First-principles data

Formula, System, Method, Remark, Minimum energy thermochemically required for the reaction at 0 K [eV]
F⁺ fragment ion production via e⁻ + SiOF → SiO + F⁺ + 2e⁻ in the gas phase, -, r2SCAN-D4//ωB97X-D3(BJ), not checked against measurements, 21.42
the gas-phase dissociative ionization e⁻ + SiOI → SiI⁺ + O + 2 e⁻, -, PBE0-D3(BJ)//ωB97X-D3(BJ), not checked against measurements, 12.84
the gas-phase ion-pair formation e⁻ + Pt(CO)2(CNMe) → Pt(CO)(CNMe)⁻ + CO⁺ + e⁻, CNMe: methyl isocyanide, PBE0-D3(BJ)//ωB97X-D3(BJ), not checked against measurements, 14.27
Cl⁺ fragment ion production via e⁻ + MoClBr2 → MoBr2 + Cl⁺ + 2e⁻ in the gas phase, -, ωB97M-V//ωB97X-D3(BJ), not checked against measurements, 16.87